HSE06 on r2SCAN geometries run on InGaZnO4 (amorphous, quench rate = 270 K/ps), O atom (bonded to 2 In and 2 Zn; 3.75 Å from the defect) at interstitial H (charge +1; as a hydroxyl; nearest metals In at 2.6 Å, In at 2.7 Å, In at 2.8 Å, Ga at 2.8 Å and Zn at 2.9 Å) (remark: such values missed their lab check; a learned potential made the glass; includes a lasting rearrangement of the glass) finished: C_Q(¹⁷O) = 4.30 MHz